DFT results

| Crystal | Space group | Case | Theory | Remark | Result |
|---|---|---|---|---|---|
| gaseous TeHPh | - | name: hydrido(phenyl)tellurium | B2GP-PLYP-D3(BJ)//ωB97X-D3(BJ) | not checked against measurements; the ion is at best metastable | adiabatic electron affinity (EA_a) -0.14 eV; anion vertical electron detachment energy (VEDE) 0.55 eV |
| 2×1 reconstruction of the clean Si(001) surface | - | reaction SiH2Cl2(g) → SiH2Cl* + Cl* (dissociative adsorption; the two halves go to the two atoms of one dimer) at whichever two nearby dimer atoms give the lowest path (bare Si and bare Si), 2.36 nm² slab cell | transition-state theory on RPBE//r2SCAN+rVV10 | r2SCAN+rVV10 missed its lab check on barriers | log10 r (r in s⁻¹ per free site), from the gas phase at 1 Torr and 400 °C -1.0; log10 r (r in s⁻¹ per free site), from the gas phase at 1 Torr and 600 °C -0.4; log10 r (r in s⁻¹ per free site), from the gas phase at 1 Torr and 800 °C -0.1; log10 r (r in s⁻¹ per free site), from the gas phase at 1 Torr and 1000 °C 0.2 |
| bilayer of PtSSe (S-Pt-Se from the bottom) on H-MoTe2 in AbA BcA stacking | - | stacking written from the bottom layer up, anion sites capitalized, lattice mismatch fully accommodated by strain | rev-vdW-DF2 | not checked against measurements | potential step (top vacuum minus bottom vacuum) 161.5 mV; interlayer C-mode frequency (rigid-layer approximation) 21.3 cm^-1; LB mode frequency (rigid-layer approximation) 28.1 cm^-1 |
| formation of P(O)(OH)2(OHfF(OH)2) and Hf(OH)4 from H3PO4 and Hf(OH)3(OHfF(OH)2) in water | - | 1 M undissociated species in pure water, implicit solvent only | r2SCAN-D4/SMD//B3LYP-D4 | checked against only a few measurements | G(products) − G(reactants) at 25 °C -11.3 kJ mol⁻¹ |
| amorphous InGaZnO4 of low density (5.24 g/cm³) | - | O atom (bonded to 1 Ga and 2 Zn; 3.13 Å from the defect) at an O vacancy (charge 0; the missing O was bonded to 1 In, 1 Ga and 1 Zn; nearest metals In at 1.4 Å, Ga at 1.4 Å, Zn at 2.6 Å, Zn at 3.4 Å and Zn at 3.5 Å) | r²SCAN | not checked against measurements; a learned potential made the glass; with the core hole its sign may differ | initial-state contribution to the O 1s binding energy shift from the average over O atoms in the defect-free film -0.08 eV; initial-state ΔBE(O 1s) vs. the same atom without the defect 0.30 eV |
| gas-phase reaction [Mo(OH)4]2 → 2 Mo(OH)4 | - | - | r2SCAN-D4//PBE0-D3(BJ) | not checked against measurements; a ground state's spin is unsure | dissociation enthalpy at 298 K 177.9 kJ mol⁻¹ |
| α-Al2O3 | R-3c | N–vacancy pair moving on the O sublattice, path: the lowest for long-range travel, charge +1 | HSE06 | not checked against measurements | barrier height for migration 2.63 eV |
| the second transition state in the aqueous cleavage of the Si-O bond of Si(OSiH3)2(NH2)-OSiH3 (a cluster model of silicon oxynitride) by HF | - | 3 further explicit waters, etchant at 1 mol/L, associative path; at this point: Si-O forms | ωB97M-V/SMD//B3LYP-D4 | - | WBI of the Si–O bond to the leaving group 0.62; IAO partial charge of the central Si 1.88 e; net atomic charge of the leaving O from IAO population analysis -1.00 e; Wiberg bond index of the forming Si–O bond 0.08 |
| gaseous GeF4(thf) | - | thf: tetrahydrofuran | PBE0-D3(BJ) | - | dipole moment 6.74 D; energy of the highest-lying occupied molecular orbital -8.98 eV; calculated E_LUMO − E_HOMO 8.06 eV; zero-point energy (ZPE) 340.4 kJ mol⁻¹; standard molar entropy at 298 K 447 J/(mol K); harmonic frequency of the strongest IR band 718 cm^-1 |
| Ga in place of one Si atom in the top plane of the Si-terminated MnP-type RhSi(011) surface | - | cell edges b₀ < a₀ < c₀ | BEEF-vdW on rescaled rev-vdW-DF2 geometries | the same calculation in rev-vdW-DF2 missed its lab check on pure metals | E_subst for Ga replacing Si, with μ(Ga) = E(GaH3, gas) − (3/2)E(H2, gas) and μ(Si) = E(solid Si) per atom -1.30 eV; ΔE_seg (this site minus the equivalent site at 4.2 Å depth) -0.63 eV |
| bare m-HfO2(-111) surface | - | Cl atom (in Cl3Si; bonded to Si, and to Hf of the surface; one of 2 alike) of reacted SiCl4 (split into Cl3Si (on Hf and O) and Cl (on Hf)), coverage = 0.76/nm2 | r2SCAN ΔSCF on r2SCAN+rVV10 geometries | its lab check passed, but had no case like this; other products may be lower | BE(Cl 2p3/2) relative to E_vac of the surface prior to adsorption (single-line experimental calibration) 205.78 eV |
| YAG (Al5Y3O12) | - | substitutional Sb impurity at the Al site, lattice site of multiplicity 16 and Wyckoff letter a, bonded to 6 O, bond lengths averaging 1.92 Å | r²SCAN | - | d_NN(Sb–O) at q = +2 1.96 Å; off-center displacement of Sb (charge state +2) 0.00 Å |